DFT results

With ωB97M-V/SMD//B3LYP-D4 with no outer waters, we obtain for [Co(NH3)(H2O)5]²⁺(aq) (octahedral quartet, three unpaired electrons) a partial charge on Co from IAO population analysis of 1.42 e, an intrinsic atomic orbital charge on the ammonia ligand of 0.14 e, an average IAO charge per water ligand of 0.09 e, an IAO partial charge of the most positively charged hydrogen atom of 0.435 e and a spin population ρs(Co) of 2.80.

With ωB97M-V/SMD//B3LYP-D4 with no outer waters, we obtain for the triply charged cation [Co(C3H4N2)(H2O)5]³⁺ in water (octahedral, singlet, ligand bound by 1 ring N, protonated at ring N; ligand, in any protonation state: pyrazole) a partial charge on Co from IAO population analysis of 1.49 e, an intrinsic atomic orbital charge on the pyrazole ligand of 0.33 e, an average IAO charge per water ligand of 0.24 e and an IAO partial charge of the most positively charged hydrogen atom of 0.461 e.

With ωB97M-V/SMD//B3LYP-D4 with no outer waters, we obtain for aqueous [Co(NH3)2(H2O)4]²⁺ (octahedral, quartet) a partial charge on Co from IAO population analysis of 1.41 e, an average IAO charge per NH3 ligand of 0.13 e, an average IAO charge per water ligand of 0.08 e, an IAO partial charge of the most positively charged hydrogen atom of 0.433 e and a spin population ρs(Co) of 2.79.

With ωB97M-V/SMD//B3LYP-D4 with no outer waters, we obtain for [Co(C5H7O2)(H2O)4]²⁺(aq) (octahedral, quintet, ligand bound by 2 carbonyl O; ligand, in any protonation state: acetylacetonate) (remark: a ligand is largely a radical, so the oxidation state is only formal) a partial charge on Co from IAO population analysis of 1.43 e, an intrinsic atomic orbital charge on the acetylacetonate ligand of 0.19 e, an average IAO charge per water ligand of 0.09 e, an IAO partial charge of the most positively charged hydrogen atom of 0.437 e and a spin population ρs(Co) of 2.80.

Calculations on [Co(C2H3N3)(OH)(H2O)4]²⁺(aq) (octahedral, singlet, ligand bound by 1 ring N, protonated at ring N; ligand, in any protonation state: 1,2,4-triazole) with ωB97M-V/SMD//B3LYP-D4 with no outer waters yield a partial charge on Co from IAO population analysis of 1.45 e, an intrinsic atomic orbital charge on the 1,2,4-triazole ligand of 0.36 e, an average IAO charge per water ligand of 0.18 e, an IAO partial charge of the OH ligand of -0.53 e and an IAO partial charge of the most positively charged hydrogen atom of 0.451 e.

Calculations on [Co(NH2OH)2(H2O)4]²⁺(aq) (octahedral, quartet, ligand bound by 1 O on N and 1 amine N, protonated at O on N and amine N; ligand, in any protonation state: hydroxylamine) with ωB97M-V/SMD//B3LYP-D4 with no outer waters yield a partial charge on Co from IAO population analysis of 1.40 e, an avg. IAO charge on a bound NH2OH ligand of 0.11 e, an average IAO charge per water ligand of 0.09 e, an IAO partial charge of the most positively charged hydrogen atom of 0.437 e and a spin population ρs(Co) of 2.77.

Calculations on [CoF(OH)(H2O)4] dissolved in water (octahedral quartet, three unpaired electrons) with ωB97M-V/SMD//B3LYP-D4 with no outer waters yield a partial charge on Co from IAO population analysis of 1.41 e, an IAO charge q(F) of the ligand atom of -0.85 e, an average IAO charge per water ligand of 0.06 e, an IAO partial charge of the OH ligand of -0.80 e, an IAO partial charge of the most positively charged hydrogen atom of 0.425 e and a spin population ρs(Co) of 2.78.

With ωB97M-V/SMD//B3LYP-D4 with no outer waters, we obtain for aqueous [Co(HPO4)(H2O)5] (octahedral, quartet, ligand bound by 1 phosphoryl O, protonated at phosphoryl O; ligand, in any protonation state: phosphate) (remark: a structure keeps a stray imaginary mode) a partial charge on Co from IAO population analysis of 1.42 e, a q_IAO(HPO4 ligand) of -1.65 e, an average IAO charge per water ligand of 0.05 e, an IAO partial charge of the most positively charged hydrogen atom of 0.434 e and a spin population ρs(Co) of 2.79.

Calculations on [Co(C3H3NS)(H2O)5]²⁺(aq) (octahedral, quartet, ligand bound by 1 ring N; ligand, in any protonation state: thiazole) with ωB97M-V/SMD//B3LYP-D4 with no outer waters yield a partial charge on Co from IAO population analysis of 1.43 e, an intrinsic atomic orbital charge on the thiazole ligand of 0.12 e, an average IAO charge per water ligand of 0.09 e, an IAO partial charge of the most positively charged hydrogen atom of 0.435 e and a spin population ρs(Co) of 2.79.

Calculations on [Co(C5H5N)(H2O)5]²⁺(aq) (octahedral, quartet, ligand bound by 1 ring N; ligand, in any protonation state: pyridine) with ωB97M-V/SMD//B3LYP-D4 with no outer waters yield a partial charge on Co from IAO population analysis of 1.42 e, an intrinsic atomic orbital charge on the pyridine ligand of 0.13 e, an average IAO charge per water ligand of 0.09 e, an IAO partial charge of the most positively charged hydrogen atom of 0.434 e and a spin population ρs(Co) of 2.79.

Calculations on aqueous [CoCl6]³⁻ (octahedral, singlet) with ωB97M-V/SMD//B3LYP-D4 with no outer waters (remark: a closed shell was kept, though an open one is lower) yield a partial charge on Co from IAO population analysis of 1.15 e and an IAO charge per coordinated Cl (avg.) of -0.69 e.

Calculations on the aqueous species Co(C6H4NO2)(H2O)4⁺ (octahedral, quartet, ligand bound by 1 carboxyl O and 1 ring N; ligand, in any protonation state: picolinate) with ωB97M-V/SMD//B3LYP-D4 with no outer waters yield a partial charge on Co from IAO population analysis of 1.41 e, an intrinsic atomic orbital charge on the picolinate ligand of -0.76 e, an average IAO charge per water ligand of 0.09 e, an IAO partial charge of the most positively charged hydrogen atom of 0.433 e and a spin population ρs(Co) of 2.78.

With ωB97M-V/SMD//B3LYP-D4 with no outer waters, we obtain for the aqueous species Co(NO3)(H2O)5⁺ (octahedral, quartet, ligand bound by 1 O; ligand, in any protonation state: nitrate) a partial charge on Co from IAO population analysis of 1.43 e, a q_IAO(NO3 ligand) of -0.84 e, an average IAO charge per water ligand of 0.08 e, an IAO partial charge of the most positively charged hydrogen atom of 0.436 e and a spin population ρs(Co) of 2.80.

With ωB97M-V/SMD//B3LYP-D4 with no outer waters, we obtain for [Co(C2O4)(OH)(H2O)3]- (solvent: water) (octahedral, quartet, ligand bound by 2 carboxyl O; ligand, in any protonation state: oxalate) a partial charge on Co from IAO population analysis of 1.39 e, an intrinsic atomic orbital charge on the oxalate ligand of -1.79 e, an IAO partial charge of the OH ligand of -0.80 e, an average IAO charge per water ligand of 0.07 e, an IAO partial charge of the most positively charged hydrogen atom of 0.427 e and a spin population ρs(Co) of 2.77.

With ωB97M-V/SMD//B3LYP-D4 with no outer waters, we obtain for [Co(H3SiO4)(OH)(H2O)4] dissolved in water (octahedral, quartet, ligand bound by 1 O, protonated at O ×3; ligand, in any protonation state: silicate) a partial charge on Co from IAO population analysis of 1.40 e, a q_IAO(H3SiO4 ligand) of -0.94 e, an average IAO charge per water ligand of 0.06 e, an IAO partial charge of the OH ligand of -0.69 e, an IAO partial charge of the most positively charged hydrogen atom of 0.428 e and a spin population ρs(Co) of 2.78.

Calculations on [Co(C2H8N2)(H2O)4]²⁺(aq) (octahedral, quartet, ligand bound by 2 amine N; ligand, in any protonation state: ethylenediamine) with ωB97M-V/SMD//B3LYP-D4 with no outer waters yield a partial charge on Co from IAO population analysis of 1.39 e, an intrinsic atomic orbital charge on the ethylenediamine ligand of 0.26 e, an average IAO charge per water ligand of 0.09 e, an IAO partial charge of the most positively charged hydrogen atom of 0.433 e and a spin population ρs(Co) of 2.78.

Calculations on aqueous [Co(C2H2O2S)(H2O)4] (octahedral, quartet, ligand bound by 1 carboxyl O and 1 thiol S; ligand, in any protonation state: thioglycolate) with ωB97M-V/SMD//B3LYP-D4 with no outer waters yield a partial charge on Co from IAO population analysis of 1.32 e, an intrinsic atomic orbital charge on the thioglycolate ligand of -1.61 e, an average IAO charge per water ligand of 0.07 e, an IAO partial charge of the most positively charged hydrogen atom of 0.430 e and a spin population ρs(Co) of 2.75.

Calculations on [Co(H3SiO4)2(H2O)4] dissolved in water (octahedral, quartet, ligand bound by 2 O, protonated at O ×6; ligand, in any protonation state: silicate) with ωB97M-V/SMD//B3LYP-D4 with no outer waters yield a partial charge on Co from IAO population analysis of 1.42 e, an avg. IAO charge on a bound H3SiO4 ligand of -0.81 e, an average IAO charge per water ligand of 0.05 e, an IAO partial charge of the most positively charged hydrogen atom of 0.429 e and a spin population ρs(Co) of 2.79.

With ωB97M-V/SMD//B3LYP-D4 with no outer waters, we obtain for [Co(OH)3(H2O)3] dissolved in water (octahedral structure, 2S + 1 = 1) a partial charge on Co from IAO population analysis of 1.44 e, a mean IAO partial charge on the OH ligands of -0.61 e, an average IAO charge per water ligand of 0.13 e and an IAO partial charge of the most positively charged hydrogen atom of 0.435 e.

Calculations on aqueous [Co(C2H4NO2)(H2O)4]²⁺ (octahedral, singlet, ligand bound by 1 amine N and 1 carboxyl O; ligand, in any protonation state: glycinate) with ωB97M-V/SMD//B3LYP-D4 with no outer waters yield a partial charge on Co from IAO population analysis of 1.45 e, an intrinsic atomic orbital charge on the glycinate ligand of -0.27 e, an average IAO charge per water ligand of 0.21 e and an IAO partial charge of the most positively charged hydrogen atom of 0.455 e.

Calculations on [CoF6]3− in water (octahedral structure, 2S + 1 = 1) with ωB97M-V/SMD//B3LYP-D4 with no outer waters (remark: a species may have a lower form) yield a partial charge on Co from IAO population analysis of 1.65 e and an IAO charge per coordinated F (avg.) of -0.78 e.